We ran r2SCAN+U on the (0 1 0) face of Fe1 Ga1 La2 O6 (space group P2_1/c) and found that its surface energy σ is 1.30 J/m2. We ran r2SCAN+rVV10 on the (1 0 1) face of Ag1 Ga1 Mg2 Se4 (space group I-42m) and found that its surface energy σ is 0.63 J/m2. When the (11-1) surface of Ag2In2SiSe6 (space group Cc) is calculated with r2SCAN+rVV10, the surface energy σ is 0.44 J/m2. When the (1 1 -1) face of Cl1 Ge1 I2 (space group C2/m) is calculated with r2SCAN+rVV10, the surface energy σ is 0.10 J/m2. When the (1 1 0) face of sodalite-type Ca4Al6O13 is calculated with r2SCAN, the surface energy σ is 1.35 J/m2. We ran r2SCAN on the (10-1) surface of Ca3Mg7Pt4 (space group C2/m) and found that its surface energy σ is 0.94 J/m2. When the (0001) face of Bi3 In3 S8 (space group R-3m) is calculated with r2SCAN+rVV10, the surface energy σ is 0.25 J/m2. When the (1 1 1) face of CsCl-type DyAl is calculated with r2SCAN, the surface energy σ is 1.32 J/m2. When the (0 0 1) face of Co1 O3 Te1 (space group Pnma) is calculated with r2SCAN, the surface energy σ is 0.32 J/m2. When the (3 0 -1) face of B1 O3 Sc1 (space group C2/c) is calculated with r2SCAN, the surface energy σ is 0.94 J/m2. We ran r2SCAN on the (001) surface of Mn4FeAl5 (space group P4/mmm) and found that its surface energy σ is 2.11 J/m2. When the (1 -1 1) face of F40 In8 Mg7 Ni1 (space group P-1) is calculated with r2SCAN, the surface energy σ is 0.72 J/m2. We ran r2SCAN+U on the (10-12) face of Ba1 Fe4 O8 Sr1 (space group P-31m) and found that its surface energy σ is 1.08 J/m2. When the (110) surface of MoBe4 (space group I4/mmm) is calculated with r2SCAN, the surface energy σ is 2.80 J/m2. We ran r2SCAN on the (1 0 3) face of Cu5 Er4 P7 (space group I-42m) (remark: perhaps lowered by a distortion) and found that its surface energy σ is 1.14 J/m2. We ran r2SCAN on the (112) surface of MgSO4 (space group Cmcm) and found that its surface energy σ is 0.49 J/m2. We ran r2SCAN on the (10-14) surface of Zr3Ru4In (space group R-3m) and found that its surface energy σ is 2.34 J/m2. We ran r2SCAN on the (01-15) face of In4 Se8 Sn1 (space group R3m) and found that its surface energy σ is 0.29 J/m2. When the (10-14) face of B36 Sc17 Te1 (space group R-3m) is calculated with r2SCAN, the surface energy σ is 2.62 J/m2. We ran r2SCAN on the (11-26) face of Fe7 V6 (space group R-3m) and found that its surface energy σ is 2.55 J/m2. When the (1 0 0) face of half-Heusler ErPdSb is calculated with r2SCAN, the surface energy σ is 1.16 J/m2. When the (1 1 2) face of tetragonal CsPb2Cl5 is calculated with r2SCAN+rVV10, the surface energy σ is 0.31 J/m2. When the (013) surface of TaRhSi (space group Pnma) is calculated with r2SCAN+rVV10, the surface energy σ is 3.03 J/m2. We ran r2SCAN on the (0 1 0) face of Cd3 O6 U1 (space group P2_1/c) and found that its surface energy σ is 0.91 J/m2.